Calculated properties

[PET-OMAD-S (machine-learned potential)] strontium digallide (SrGa2) (P6/mmm, no. 191): E_form = -0.51 eV/atom
[GGA-PBEsol] MgZnAl4O8 (F-43m, no. 216): E_form = -2.88 eV/atom
[PBE+D3(BJ)] 6H-CdI2 (P-3m1): E_form = -0.86 eV/atom [observed: CdI2 (CdI2 type, P-3m1): formation enthalpy -48 kcal/mol (298 K)]
[SevenNet-l3i5 (machine-learned potential)] Ag2Cu7Sn2Bi (P3m1) (remark: doubtful: it relaxed to a cell whose proportions differ from the given one's by over 8%): E_form = 0.11 eV/atom
[GGA-PBEsol] Ba3O2Se (I4/mmm, no. 139): E_form = -2.15 eV/atom
[MACE-MPA-0 (machine-learned potential)] Co4Ni4Ge3Si5 (Pm, no. 6): E_form = -0.43 eV/atom
[r2SCAN meta-GGA] Zr2TiN (P6_3/mmc, no. 194) (remark: doubtful: it includes the strain energy of another functional's geometry): E_form = -0.94 eV/atom
[GGA-PBE] ZnTiIr2 (Fm-3m, no. 225): E_form = -0.69 eV/atom
[vdW-DF2] B4N3P (Amm2, no. 38): E_form = -0.69 eV/atom
[DFT-LDA] BaSrHf2O6 (P4/mmm, no. 123) (remark: doubtful: it includes the strain energy of another functional's geometry): E_form = -3.69 eV/atom
[PET-OMat-S (machine-learned potential)] SnGe3 (Cmcm): E_form = 0.03 eV/atom
[r2SCAN meta-GGA] RbLiCuBr4 (I-4m2, no. 119) (remark: doubtful: it includes the strain energy of another functional's geometry): E_form = -1.17 eV/atom
[r2SCAN meta-GGA] ZrTi2VC4 (Pmmm) (remark: doubtful: it includes the strain energy of another functional's geometry): E_form = -0.85 eV/atom
[PBE+D3] InAl3P2Sb2 (Pm) (remark: doubtful: it includes the strain energy of another functional's geometry): E_form = -0.27 eV/atom
[rev-vdW-DF2] η-Cu2In: E_form = 0.09 eV/atom [observed: formation enthalpy -24 kJ/mol (η)]
[GGA-PBEsol] Ca2Cd2O3S (P4/mmm, no. 123): E_form = -1.72 eV/atom
[GGA-PBE] Li2RuAl (F-43m, no. 216): E_form = -0.16 eV/atom
[r2SCAN+rVV10] Co2Ni3Si10 (I4/mmm): E_form = -0.42 eV/atom
[GGA-PBE] ordered Ta0.5Nb0.5B (R-3m, no. 166): E_form = -0.64 eV/atom
[PBE+D3(BJ)] pyrite-type iridium ditelluride: E_form = -0.26 eV/atom
[GGA-PBE] BaMn2As4 (Fddd): E_form = -0.36 eV/atom
[GGA-PBE] AgHV2O6 (R3) (remark: doubtful: it includes the strain energy of another functional's geometry): E_form = -1.52 eV/atom
[r2SCAN meta-GGA] TaW3S4Se4 (P3m1, no. 156) (remark: doubtful: it includes the strain energy of another functional's geometry): E_form = -0.82 eV/atom
[GGA-PBE] La3Co3Sb4 (I-43d, no. 220): E_form = -0.65 eV/atom
[MACE-MPA-0 (machine-learned potential)] Fe6ZnSi (P2/m, no. 10): E_form = -0.01 eV/atom
[PET-OMat-S (machine-learned potential)] YHfN2 (P4/mmm, no. 123): E_form = -1.76 eV/atom
[GGA-PBE] GaAlS3 (Cm, no. 8): E_form = -0.82 eV/atom
[r2SCAN meta-GGA] nickel monogermanide (NiGe) (F-43m, no. 216) (remark: doubtful: it includes the strain energy of another functional's geometry): E_form = 0.33 eV/atom
[optB88-vdW] LuAuPF (R3m, no. 160) (remark: doubtful: it includes the strain energy of another functional's geometry): E_form = -1.62 eV/atom
[GGA-PBEsol] Ta2Be (I4/mcm, no. 140): E_form = -0.15 eV/atom
[r2SCAN meta-GGA] MoCr3O8 (Cmmm) (remark: doubtful: it includes the strain energy of another functional's geometry): E_form = -2.25 eV/atom
[GGA-PBE] Ge3SSe2 (I4/mmm): E_form = -0.24 eV/atom